Calculated properties

compound & space group & system & theory & remark & result \\
\hline
Ba$_{9}$BiAs$_{2}$O$_{3}$ & P$\bar{3}$m1 & - & r²SCAN & - & ΔH$_{f}$ -1.70 eV per atom \\
Y$_{4}$InS$_{3}$ & I4/mmm & - & HSE06 & - & bulk modulus 79 GPa \\
Rb$_{2}$SiH$_{5}$F & I4mm & neutral H vacancy (site 1 of 2), 36-atom cell, from the pure elements & SevenNet-l3i5 (machine-learned potential) & - & E$_{form}$ 0.94 eV \\
SrAu2Zn2 & I4/mmm & (100) surface, 4.2 Å film & PBEsol & doubtful: the k-mesh, or the interpolation on it, may be too coarse & work function 3.51 eV \\